Simulation summary

Compound, System, Functional, Remark, Result
α-cristobalite SiO2(101) with 4.9 single silanols per nm², "reaction O-HfCl3* + H2O → O-HfCl2(OH)* + HCl (co-reactant's ligand exchange; following O-H* + HfCl4 → O-HfCl3* + HCl; the grafted Hf is bonded to one O and one OH of the surface), 1.63 nm² cell", HSE06-D3(BJ)//r2SCAN+rVV10, r2SCAN+rVV10 missed its lab check on barriers, "activation energy from the adsorbed state 1.05 eV; transition state energy with respect to the isolated reactants 0.10 eV; backward barrier from the adsorbed products 0.00 eV; maximum uphill energy along the full pathway through desorption, from any state to any later one 1.28 eV"
Si(001)-(2×1) with SB steps lacking rebonded edge atoms and H passivation away from the reaction site, "reaction SiH2(g) → SiH2* (addition to dangling bonds; the Si atom bridges the two sites) at two neighbouring atoms of a step's edge (bare Si and bare Si), 4.73 nm² cell", RPBE//r2SCAN+rVV10, r2SCAN+rVV10 missed its lab check on barriers; a barrierless path may exist; a spin crossing wasn't calculated; its electronic state is in doubt, activation energy from the adsorbed state 0.06 eV